Computed values

Task: estimate the HSE06 result for CuZnAuSnS4 [#82].
Answer: computed least direct gap 0.95 eV and computed band gap with spin-orbit coupling 0.88 eV